First-principles data

At the PBEsol ΔSCF on r2SCAN+rVV10 geometries level, an S atom (bonded to H and C, and to Mo of the surface; donating an H bond to O) of intact adsorbed MeSH on Mo(110) surface with a 1/2 ML (2×1) oxygen overlayer in threefold sites (coverage 0.89 per nm²) (remark: not checked against measurements; at best metastable, as a reacted form is lower) shows a core-level S 2p3/2 binding-energy shift (relative to S bonded to H and C in gaseous MeSH, after adding the adsorbate-free surface's work function) of -0.60 eV. At the r2SCAN ΔSCF on r2SCAN+rVV10 geometries level, an S atom (in C2H5S; bonded to C, and to 3 Co of the surface) of the adsorbed product of the step EtSH → SEt* + H* (EtSH dissociates at a bond to H) on bare Co(0001) (coverage 1.19 per nm²) (remark: not checked against measurements; the product may have lower forms) shows a core-level S 2p3/2 binding-energy shift (relative to S bonded to H and C in gaseous EtSH, after adding the adsorbate-free surface's work function) of -2.04 eV, an initial-state part of the S 2p3/2 shift (relative to S bonded to H and C in gaseous EtSH, after adding the adsorbate-free surface's work function) of 1.70 eV and a final-state (screening) part of the S 2p3/2 shift (relative to S bonded to H and C in gaseous EtSH, after adding the adsorbate-free surface's work function) of -3.74 eV. At the PBEsol ΔSCF on r2SCAN+rVV10 geometries level, an S atom (in F2S; bonded to 2 F, and to 2 Si of the surface) of reacted SF4 (split into F2S (on Si) and 2 × F (on Si)) on Si(100)-(2×1) with the dangling bond of every dimer atom saturated by one H (coverage 0.85 per nm²) (remark: not checked against measurements; other products may be lower; less sure, as electrons probably drifted into a level that the hole pulls down) shows a core-level S 2p3/2 binding-energy shift (relative to S bonded to 4 F in gaseous SF4) of -8.14 eV. At the RPBE ΔSCF on r2SCAN+rVV10 geometries level, an S atom (bonded to H and C, and to Al of the surface) of intact adsorbed EtSH on pristine Al(111) (coverage 0.91 per nm²) (remark: not checked against measurements) shows a core-level S 2p3/2 binding-energy shift (relative to S bonded to H and C in gaseous EtSH, after adding the adsorbate-free surface's work function) of -1.35 eV. According to PBEsol ΔSCF on r2SCAN+rVV10 geometries, an S atom (in CH3O2S; bonded to 2 O and C, and to W of the surface) of reacted MeSO3H (split into CH3O2S (on W) and OH (on W)) on pristine W(110) (coverage 0.88 per nm²) (remark: not checked against measurements; other products may be lower) has a core-level S 2p3/2 binding-energy shift (relative to S bonded to 3 O and C in gaseous MeSO3H, after adding the adsorbate-free surface's work function) of -3.34 eV. At the RPBE ΔSCF on r2SCAN+rVV10 geometries level, an S atom (bonded to 2 H, and to 2 Rh of the surface) of intact adsorbed H2S on pristine Rh(111) (coverage 1.01 per nm²) (remark: not checked against measurements; at best metastable, as a reacted form is lower) shows a core-level S 2p3/2 binding-energy shift (relative to S bonded to 2 H in gaseous H2S, after adding the adsorbate-free surface's work function) of -1.08 eV. At the r2SCAN ΔSCF on r2SCAN+rVV10 geometries level, an S atom (bonded to H and C, and to Hf of the surface) of intact adsorbed PhSH on non-crystalline HfO$_2$ carrying 6.7 OH per nm² of surface (coverage 0.84 per nm²) (remark: not checked against measurements; one small patch, and a learned potential made the glass) shows a core-level S 2p3/2 binding-energy shift (relative to S bonded to H and C in gaseous PhSH) of -0.68 eV, an initial-state part of the S 2p3/2 shift (relative to S bonded to H and C in gaseous PhSH) of 0.62 eV and a final-state (screening) part of the S 2p3/2 shift (relative to S bonded to H and C in gaseous PhSH) of -1.30 eV. According to HSE06 ΔSCF on r2SCAN+rVV10 geometries, an S atom (in CH3O3S; bonded to 3 O and C) of the adsorbed product of the step OH* + MeSO3H → O3SMe* + H2O on amorphous SiO2 with 4.1 OH per nm² (coverage 0.69 per nm²) (remark: not checked against measurements; one small patch, and a learned potential made the glass; the surface is metastable, as it has a lower form; the product may have lower forms) has a core-level S 2p3/2 binding-energy shift (relative to S bonded to 3 O and C in gaseous MeSO3H) of 0.05 eV. At the r2SCAN ΔSCF on r2SCAN+rVV10 geometries level, an S atom (in C2H5S; bonded to C, and to In of the surface; accepting 2 H bonds from O) of reacted EtSH (split into C2H5S (on In) and H (on O)) on hydroxylated bixbyite In2O3(111), with 3.4 bridging OH per nm² (coverage 0.56 per nm²) (remark: not checked against measurements; other products may be lower) shows a core-level S 2p3/2 binding-energy shift (relative to S bonded to H and C in gaseous EtSH) of -3.29 eV, an initial-state part of the S 2p3/2 shift (relative to S bonded to H and C in gaseous EtSH) of -1.10 eV and a final-state (screening) part of the S 2p3/2 shift (relative to S bonded to H and C in gaseous EtSH) of -2.19 eV. At the r2SCAN ΔSCF on r2SCAN+rVV10 geometries level, an S atom (bonded to O and Al of the surface; accepting an H bond from O) of reacted atomic S (turned into HOS (with OH from the slab, on Al)) on amorphous Al2O3 with 7.2 OH per nm² (coverage 0.90 per nm²) (remark: not checked against measurements; one small patch, and a learned potential made the glass; the surface is metastable, as it has a lower form; other products may be lower; less sure, as electrons probably drifted into a level that the hole pulls down) shows a core-level S 2p3/2 binding-energy shift (relative to S bonded to 2 H in gaseous H2S) of -1.82 eV and a final-state (screening) part of the S 2p3/2 shift (relative to S bonded to 2 H in gaseous H2S) of -1.87 eV. According to r2SCAN ΔSCF on r2SCAN+rVV10 geometries, an S atom (bonded to 2 C, and to Si of the surface) of intact adsorbed thiophene on pristine (010) facet of Pnma NiSi (smallest lattice constant b) (coverage 0.89 per nm²) (remark: not checked against measurements; the thin slab distorts; the surface is metastable, as it has a lower form) has a core-level S 2p3/2 binding-energy shift (relative to S bonded to 2 C in gaseous thiophene, after adding the adsorbate-free surface's work function) of -1.50 eV, an initial-state part of the S 2p3/2 shift (relative to S bonded to 2 C in gaseous thiophene, after adding the adsorbate-free surface's work function) of 1.54 eV and a final-state (screening) part of the S 2p3/2 shift (relative to S bonded to 2 C in gaseous thiophene, after adding the adsorbate-free surface's work function) of -3.04 eV. At the r2SCAN ΔSCF on r2SCAN+rVV10 geometries level, an S atom (in C2H5S; bonded to C, and to 2 Al of the surface) of reacted EtSH (split into C2H5S (on Al) and H (on N)) on bare, unpassivated (10-10) AlN (coverage 1.08 per nm²) (remark: not checked against measurements; other products may be lower) shows a core-level S 2p3/2 binding-energy shift (relative to S bonded to H and C in gaseous EtSH) of -2.18 eV, an initial-state part of the S 2p3/2 shift (relative to S bonded to H and C in gaseous EtSH) of -0.06 eV and a final-state (screening) part of the S 2p3/2 shift (relative to S bonded to H and C in gaseous EtSH) of -2.12 eV. According to r2SCAN ΔSCF on r2SCAN+rVV10 geometries, an S atom (bonded to H and C, and to 2 Ru of the surface) of intact adsorbed MeSH on bare, unpassivated (110) RuAl (coverage 1.00 per nm²) (remark: not checked against measurements; at best metastable, as a reacted form is lower) has a core-level S 2p3/2 binding-energy shift (relative to S bonded to H and C in gaseous MeSH, after adding the adsorbate-free surface's work function) of -0.48 eV, an initial-state part of the S 2p3/2 shift (relative to S bonded to H and C in gaseous MeSH, after adding the adsorbate-free surface's work function) of 3.07 eV and a final-state (screening) part of the S 2p3/2 shift (relative to S bonded to H and C in gaseous MeSH, after adding the adsorbate-free surface's work function) of -3.55 eV. At the RPBE ΔSCF on r2SCAN+rVV10 geometries level, an S atom (bonded to 3 Ru of the surface) of adsorbed atomic S on (0001) surface of ruthenium with every fcc hollow occupied by one hydrogen atom (coverage 0.99 per nm²) (remark: not checked against measurements) shows a core-level S 2p3/2 binding-energy shift (relative to S bonded to 2 H in gaseous H2S, after adding the adsorbate-free surface's work function) of -3.72 eV.